At the SCAN level, cubic EuTiO<sub>3</sub> (Pm-3m) (remark: doubtful) shows a density of states within about 0.2 eV of the Fermi level of 0.564 states/eV per atom and a spin polarisation near the Fermi level of 74.09 %.

At the PBE level, orthorhombic HfNbSi<sub>2</sub> (Pmmm) shows a density of states within about 0.2 eV of the Fermi level of 0.551 states/eV per atom and a mean Fermi velocity of 5.353 10⁵ m/s.

According to PBE, rhombohedral TiNbCN (R3m) has a density of states within about 0.2 eV of the Fermi level of 0.342 states/eV per atom and a mean Fermi velocity of 6.388 10⁵ m/s.

According to TPSS, ZrRuN2 (P-6m2) (on the lattice of ZrTiN2) has a density of states within about 0.2 eV of the Fermi level of 0.655 states/eV per atom.

According to revPBE, hexagonal HfCo<sub>3</sub>C<sub>2</sub> (P6/mmm) has a density of states within about 0.2 eV of the Fermi level of 0.687 states/eV per atom.

At the PBEsol level, Hf2TiVN4 (Cmmm) (+1% biaxial strain in the (001) plane) shows a density of states within about 0.2 eV of the Fermi level of 0.421 states/eV per atom, a spin polarisation near the Fermi level of -9.64 %, a largest spin moment on one atom of 1.128 μB, an energy relative to the unstrained cell of 3.463 meV/atom and a mean in-plane stress, positive in tension of 5.563 GPa.

According to LDA, orthorhombic Ba<sub>2</sub>PdO<sub>3</sub> (Immm) (+1.5% biaxial strain in the (001) plane) has a density of states within about 0.2 eV of the Fermi level of 0.166 states/eV per atom, an energy relative to the unstrained cell of 5.303 meV/atom and a mean in-plane stress, positive in tension of 3.250 GPa.

According to PBEsol, TiWRu2 (P4/mmm) (-1.5% biaxial strain in the (001) plane) has a density of states within about 0.2 eV of the Fermi level of 0.702 states/eV per atom, a mean Fermi velocity of 4.733 10⁵ m/s, an energy relative to the unstrained cell of 8.358 meV/atom and a mean in-plane stress, positive in tension of -5.564 GPa.

According to r2SCAN, CoSi (Fm-3m) has a density of states within about 0.2 eV of the Fermi level of 0.654 states/eV per atom, a mean Fermi velocity of 5.005 10⁵ m/s and an energy relative to the P213 structure of 792.5 meV/atom.

At the r2SCAN level, antiperovskite ZnCNi<sub>3</sub> shows a density of states within about 0.2 eV of the Fermi level of 0.780 states/eV per atom.

According to PBE, tetragonal HfNbC<sub>2</sub> (P4/mmm) (+1.5% biaxial strain in the (001) plane) has a density of states within about 0.2 eV of the Fermi level of 0.299 states/eV per atom, a mean Fermi velocity of 7.113 10⁵ m/s, an energy relative to the unstrained cell of 10.52 meV/atom and a mean in-plane stress, positive in tension of 9.072 GPa.

According to PBEsol, hexagonal VSSe (P6<sub>3</sub>mc) (on the lattice of MoSSe) has a density of states within about 0.2 eV of the Fermi level of 0.439 states/eV per atom, a spin polarisation near the Fermi level of -25.88 % and a largest spin moment on one atom of 0.928 μB.

At the LDA level, a nanosheet of Zr<sub>2</sub>WTiSe<sub>8</sub> (remark: doubtful) shows a density of states within about 0.2 eV of the Fermi level of 0.488 states/eV per atom.

According to r2SCAN, Ru2Ge (P63/mmc) (at 4.5 GPa) has a density of states within about 0.2 eV of the Fermi level of 0.936 states/eV per atom, a spin polarisation near the Fermi level of -50.96 % and a largest spin moment on one atom of 1.133 μB.

At the PW91 level, cubic Co<sub>4</sub>TiAl<sub>3</sub> (Im-3m) shows a density of states within about 0.2 eV of the Fermi level of 0.544 states/eV per atom, a spin polarisation near the Fermi level of 42.75 % and a largest spin moment on one atom of 0.238 μB.

According to PBEsol, trigonal Pb<sub>2</sub>ZnSeTe<sub>2</sub> (P-3m1) (remark: doubtful) has a density of states within about 0.2 eV of the Fermi level of 0.040 states/eV per atom.

According to revPBE+D3(BJ), KLiBr3 (R3c) (on the lattice of KAgBr3) has a density of states within about 0.2 eV of the Fermi level of 1.464 states/eV per atom.

At the BLYP level, rhombohedral ZrAgTeSe (R3m) (at 2 GPa) shows a density of states within about 0.2 eV of the Fermi level of 0.581 states/eV per atom and a mean Fermi velocity of 3.849 10⁵ m/s.

According to PBE+rVV10L, trigonal ordered ZrS<sub>1.5</sub>Te<sub>0.5</sub> (P3m1) (+1.5% biaxial strain in the (0001) plane) has a density of states within about 0.2 eV of the Fermi level of 0.486 states/eV per atom.

At the r2SCAN level, Nb2S3Se (P3m1) shows a density of states within about 0.2 eV of the Fermi level of 0.852 states/eV per atom.

At the PBE level, tetragonal ordered Sn<sub>0.5</sub>Ge<sub>0.5</sub>N (I-42d) (remark: doubtful) shows a density of states within about 0.2 eV of the Fermi level of 0.027 states/eV per atom.

According to PBEsol, orthorhombic Nb<sub>2</sub>Si<sub>2</sub>CGe<sub>3</sub> (Amm2) has a density of states within about 0.2 eV of the Fermi level of 0.642 states/eV per atom.

At the r2SCAN level, hexagonal Cu<sub>3</sub>Sn (P-6m2) (on the lattice of Au3Sn) shows a density of states within about 0.2 eV of the Fermi level of 0.344 states/eV per atom.

At the PBE level, monoclinic Ti<sub>2</sub>HfMoC<sub>4</sub> (P2/m) shows a density of states within about 0.2 eV of the Fermi level of 0.387 states/eV per atom.

At the r2SCAN level, rhombohedral ScVAs<sub>2</sub> (R-3m) (+1.6% biaxial strain in the (0001) plane) shows a density of states within about 0.2 eV of the Fermi level of 0.782 states/eV per atom, a mean Fermi velocity of 2.261 10⁵ m/s, a spin polarisation near the Fermi level of 85.09 % and a largest spin moment on one atom of 1.989 μB.

At the LAK level, cubic Mg<sub>3</sub>CuO<sub>4</sub> (Pm-3m) shows a density of states within about 0.2 eV of the Fermi level of 0.173 states/eV per atom.

At the LDA level, hexagonal YCo<sub>3</sub>B<sub>2</sub> (P6/mmm) shows a density of states within about 0.2 eV of the Fermi level of 0.546 states/eV per atom.

According to PBEsol, orthorhombic ZrTi<sub>2</sub>N<sub>3</sub> (Immm) (-0.5% biaxial strain in the (001) plane) has a density of states within about 0.2 eV of the Fermi level of 0.407 states/eV per atom, an energy relative to the unstrained cell of 0.998 meV/atom and a mean in-plane stress, positive in tension of -2.895 GPa.

At the PBEsol level, HfAu2 (I4/mmm) shows a density of states within about 0.2 eV of the Fermi level of 0.498 states/eV per atom and a mean Fermi velocity of 3.090 10⁵ m/s.

According to PBE, tetragonal LuIn<sub>2</sub>Si (P4/mmm) (remark: doubtful) has a density of states within about 0.2 eV of the Fermi level of 0.402 states/eV per atom.

According to PBE, tetragonal Nb<sub>2</sub>SiN (P4/mmm) (+0.75% shear strain between [110] and [001]) has a density of states within about 0.2 eV of the Fermi level of 0.617 states/eV per atom, a mean Fermi velocity of 5.448 10⁵ m/s, an energy relative to the unstrained cell of 0.160 meV/atom and a shear stress of 0.494 GPa.

According to LDA, TiMoCSn (Pmm2) has a density of states within about 0.2 eV of the Fermi level of 1.066 states/eV per atom.